First-principles data

At the r²SCAN level, CaCd(CO3)2 [R-3, no. 148] shows a K0 of 94 GPa.
According to r2SCAN+rVV10 with HSE06 band edges, P63/mmc MnTe(10-12) on P4/nmm BiOBr(001) has a VBO (MnTe relative to BiOBr) of 3.03 eV and a CBO (MnTe relative to BiOBr) of 1.30 eV.
At the r2SCAN+rVV10 with HSE06 band edges level, a rock-salt NbN(100) contact on CdGeAs2(101) (remark: this method failed a lab check: a barrier's change between two metals on one substrate) shows an electron Schottky barrier of 0.111 eV and a hole Schottky barrier of 0.343 eV.
At the r2SCAN+rVV10 with HSE06 band edges level, monolayer α-In2Se3 (tetrahedral In down) on Cu(110) (remark: this method failed a lab check: a barrier's change between two contacts, against spectra) shows an electron Schottky barrier of 0.183 eV and a hole Schottky barrier of 1.36 eV.